First-principles data

According to r²SCAN+rVV10, triclinic C11H9AgClN3S (space group P-1) has an effective hole mass 13° away from the [01−1] direction of 8.0 mₑ and an effective hole mass 17° away from the [110] direction of 10 mₑ.
At the DFT-r2SCAN level, Ti6IrSe2 (space group P-62m) shows a volume-specific absorption cross-section σ_abs/V of a small sphere in H₂O (400–700 nm) of 13 μm²/μm³ and a volume-specific absorption cross-section σ_abs/V of a small sphere in H₂O (700–1350 nm) of 3.7 μm²/μm³.
According to DFT-r2SCAN, orthorhombic Mg5Au6Al (space group Immm) has an Au 5d PDOS at E_F (states/eV/Au atom) of 0.052 and an Al 3p PDOS at E_F (states/eV/Al atom) of 0.39.
At the r²SCAN+rVV10 level, orthorhombic Sr2HgP2 (space group Cmc21) shows an E above hull of 0.0 meV atom⁻¹, a crystal binding energy relative to isolated atoms of 3.36 eV atom⁻¹, a D_calc of 5.47 g/cm3 and a formation energy E_f calculated with spin–orbit coupling (SOC) of -1.029 eV atom⁻¹.
According to DFT-r2SCAN, Sc2Re3Al (space group P63/mmc) has a λ at the reflectance dip of 720 nm and a reflectance at the local minimum of the reflection spectrum of 53 %.
According to DFT-r2SCAN, RbKRe2O8 (space group C2/m) has a mean atoms-in-molecules (AIM) charge on Rb of 0.93 e, a mean atoms-in-molecules (AIM) charge on K of 0.90 e, a mean atoms-in-molecules (AIM) charge on Re of 2.90 e and a mean atoms-in-molecules (AIM) charge on O of -0.95 e.
According to DFT-r2SCAN, orthorhombic Pd3Pt2Sb (space group Cmmm) has a real part of the dielectric constant at a wavelength of 633 nm of -8.5 and an imaginary permittivity ε″ at 633 nm of 23.
At the DFT-r2SCAN level, orthorhombic Sc2SiSe (space group Cmcm) shows a mean atoms-in-molecules (AIM) charge on Sc of 1.52 e, a mean atoms-in-molecules (AIM) charge on Si of -1.56 e and a mean atoms-in-molecules (AIM) charge on Se of -1.47 e.